DFT results

1. amorphous Ga-Zn oxide (Ga:Zn = 1:1), O atom (bonded to 2 Ga and 1 Zn at 1.81 to 1.97 Å), defect-free, quenched sample 5: r²SCAN with semicore states (remark: such values missed their lab check; a learned potential made the glass) ¹⁷O QCC (C_Q) 3.99 MHz